[r2SCAN] Sr2PbAl3Ge3H3 [R3] (remark: doubtful: the cell and its end members may not have kept one structure): mixing energy relative to SrAlGeH and PbAlGeH in the P3m1 structure = 0.381 meV/atom